Calculated properties

GGA-PBE predicts that rhombohedral Zr5Hf2N7 in R-3m, No. 166 (-2.25% biaxial strain in the (0001) plane) has a unit cell dimension a of 3.166 Å, a cell parameter along the c axis of 56.59 Å, a ρ_calc of 9.243 g cm⁻³, a mean NN distance of 2.260 Å, a d_min(Zr–first shell) of 2.271 Å and a distance from zirconium to the furthest atom in its first coordination sphere of 2.304 Å.
GGA-PBE predicts that triclinic SnSiGeO6 in P1, No. 1 (-4.5% biaxial strain in the (001) plane, other dimensions held) has an effective mass of electrons of 0.46 m0.
GGA-PBE predicts that orthorhombic PdCo4 in Cmcm, No. 63 (-3% uniaxial strain along [100]) has a net spin moment of 1.5 μB per atom.
GGA-PBEsol predicts that cubic perovskite rubidium copper trifluoride has a D(E) averaged from about 0.4 eV below to about 0.4 eV above EF of 0.328 states/eV per atom.